{"compound": "H-covered GaN(0001)-(2×2) surface with N adatoms", "system": "reaction H* → H(g) (desorption of a radical) at a surface N adatom, periodic surface cell, 1.05 nm²", "method": "ωB97M-V//r2SCAN+rVV10", "remark": "not checked against measurements", "energy cost of desorption [eV]": 5.14}
{"compound": "bare W(110)", "system": "reaction MoOCl4 → MoOCl3* + Cl* at a full inhibitor layer of (dimethylamino)trimethylsilane (bound by SiMe3(NMe2) → SiC5H14N* + ½ H2; 2.0 per nm²), less one molecule per cell,, 1.48 nm² cell, gas at 10 Pa", "method": "transition-state theory on rev-vdW-DF2//r2SCAN+rVV10", "remark": "not checked against measurements; its electronic state is in doubt; with estimated vibrations", "log10 of the site-normalized net reaction rate in s⁻¹ at 250 °C, with competing channels neglected": 4.2, "log10 of the site-normalized net reaction rate in s⁻¹ at 400 °C, with competing channels neglected": 4.1, "log10 of the site-normalized net reaction rate in s⁻¹ at 550 °C, with competing channels neglected": 4.1}
{"compound": "MeSO3H adsorbed on amorphous Al2O3 with 7.2 OH per nm²", "system": "not dissociated, surface concentration 0.90E14 cm-2", "method": "r2SCAN+rVV10", "remark": "one small patch, and a learned potential made the glass; the surface is metastable, as it has a lower form; at best metastable, as a reacted form is lower in r2SCAN+rVV10", "adsorbate net charge from Bader analysis [e]": -0.10, "ΔE_vac on adsorption [eV]": -0.01}
{"compound": "amorphous SiO₂ surface bearing 4.1 OH groups per nm²", "system": "reaction O-H* + HfCp(OMe)3 → O-Hf(C5H5)(OMe)2* + MeOH (HfCp(OMe)3 = (cyclopentadienyl)trimethoxohafnium) at a full inhibitor layer of acetic acid (bound by AcOH + OH* → C2H3O2* + H2O; 3.4 per nm²), less one molecule per cell,, simulation cell cross-section 1.45 nm²", "method": "optB88-vdW//r2SCAN+rVV10", "remark": "not checked against measurements; one patch of a glass that a learned potential made; the slab has a lower form", "apparent activation energy relative to the separated reactants [eV]": -0.86, "energy barrier with respect to the adsorbed state [eV]": 0.42, "ΔE_TS, inhibited minus uninhibited surface, each at its best site [eV]": 0.41, "ΔE_rxn (separated reactants → adsorbed products) [eV]": -1.49, "net reaction energy with reactants and products at infinite separation [eV]": -0.89}
{"compound": "one Fe atom on free-standing monolayer 1T-PtS2 with one S vacancy in the upper face", "system": "where it lands from above, in a periodic sheet of 47 atoms", "method": "HSE06+rVV10 on r2SCAN+rVV10 geometries", "highest occupied level relative to vacuum on the atom side [eV]": -6.62, "LUMO energy referenced to vacuum at the atom-bearing face [eV]": -4.70}
{"compound": "wet-etch step in which aqueous OH⁻ breaks the Ge-H bond of SiGe (modeled as the cluster GeH(SiH₃)₂-H)", "system": "adduct-free direct pathway, 1 M etchant, 3 added explicit waters", "method": "ωB97M-V/C-PCM//B3LYP-D4", "remark": "this method missed its lab check; the change with temperature is unreliable; ωB97M-V's barriers for Ge and SiGe are far above those from measured etch rates", "log10 of the Eyring rate constant per bond (s⁻¹) at 80 °C and 1 M etchant": -7.4}
{"compound": "CH₂CCHCHCHCHCC adsorbed on Si-terminated PtSi(011) (axes b < a < c)", "method": "rev-vdW-DF2", "q_ads (Bader) [e]": -2.01, "adsorbate-induced work function change, one adsorbate per 1.58 nm² [eV]": -0.52, "highest unscaled harmonic adsorbate frequency ω_max [cm^-1]": 3062}
{"compound": "clean NiAl(110) surface", "system": "O atom (in C5O5W; bonded to C, and to Al of the surface) of reacted W(CO)6 (split into C5O5W (on Al and Ni) and CO (on Ni)), surface concentration Γ = 1.08 nm⁻²", "method": "RPBE ΔSCF on r2SCAN+rVV10 geometries", "remark": "its lab check passed, but had no case like this; other products may be lower", "O 1s binding energy (referenced to the Fermi level, calibrated to one measured line) [eV]": 531.75}
{"compound": "sinoite (disilicon dinitride oxide)", "system": "complex formed by an interstitial H atom and a C substitutional on N (Hᵢ–C_{N}), q = 0, point group C1", "method": "RPBE at r2SCAN's lattice", "hydrogen–carbon bond distance in the defect center [angstrom]": 1.106}
{"compound": "pristine Cu(111)", "system": "RuO4 adsorbed on a full inhibitor layer of CF3COOH (bound by CF3COOH → C2O2F3* + ½ H2; 6.1 per nm²), less one molecule per cell,, A = 1.48 nm², P = 10 Pa", "method": "transition-state theory on rev-vdW-DF2//r2SCAN+rVV10", "remark": "not checked against measurements; the inhibitors move aside, over an unknown barrier; with estimated vibrations", "log10 of the equilibrium fractional coverage of the molecular (non-dissociated) precursor state at 250 °C, ignoring its reactions": 0.0}
{"compound": "anatase TiO2 with 1 Ca for Ti and 1 O vacancy in 12 formula units", "system": "lowest arrangement found, stress-free, space group Cm", "method": "r2SCAN+rVV10", "remark": "not checked against measurements", "normalised weight w_O at the valence band edge": 0.97, "Ti character of the CBM": 0.93, "O character of the CBM": 0.07}
{"compound": "a-WO₃ with 4.1 OH/nm² (W native oxide model)", "system": "reaction [C2H3O2]* + Ru(tmm)(CO)3 → [C2H3O2]Ru(tmm)(CO)2* + CO (Ru(tmm)(CO)3 = tricarbonyl(trimethylenemethane)ruthenium) at a full inhibitor layer of acetic acid (bound by AcOH + OH* → C2H3O2* + H2O; 3.4 per nm²), less one molecule per cell,, simulation cell cross-section 1.46 nm²", "method": "HSE06-D3(BJ)//r2SCAN+rVV10", "remark": "not checked against measurements; an unconfirmed saddle; one patch of a glass that a learned potential made", "apparent activation energy relative to the separated reactants [eV]": 1.29, "energy barrier with respect to the adsorbed state [eV]": 2.19}
{"compound": "isolated neutral V–Au atom pair", "system": "lowest state found, E_int/V_nn, with V_nn the nuclear repulsion energy", "method": "scalar-relativistic r2SCAN", "remark": "not checked against measurements; r2SCAN's free V atom has a configuration that isn't the lowest in CCSD(T)", "screening function φ(1 Å)": 0.00594, "screening function φ(1.1 Å)": 0.00408, "screening function φ(1.2 Å)": 0.00280, "screening function φ(1.3 Å)": 0.00192, "screening function φ(1.4 Å)": 0.00130, "screening function φ(1.5 Å)": 0.000855}
{"compound": "gaseous RhCl(NH2)", "system": "name: amidochlororhodium", "method": "ωB97M-V without VV10//ωB97X-D3(BJ)", "remark": "not checked against measurements; a ground state's spin is unsure", "mean static electronic polarizability ⟨α⟩ [Å^3]": 9.33}
{"compound": "aqueous oxidation of the Si-Si bond of SiH-Si across the dimer of a nine-atom cage cut from Si(100) and capped with H (a cluster model of silicon) by H2O2", "system": "3 extra explicit H2O, [etchant] = 1 M, multistep oxidation pathway", "method": "LC-ωPBE-D3(BJ)/SMD//B3LYP-D4", "remark": "this method missed its lab check; the change with temperature is unreliable", "log10 of the Eyring rate constant per bond (s⁻¹) at 80 °C and 1 M etchant": -9.1}
{"compound": "gas-phase reaction Co(CO)2(NO)(NCMe) → Co(CO)2(NO) + MeCN", "system": "NCMe: acetonitrile", "method": "ωB97M(2)//PBE0-D3(BJ)", "remark": "this method missed its lab check", "DH_298 (bond dissociation enthalpy) [kJ/mol]": 138.3}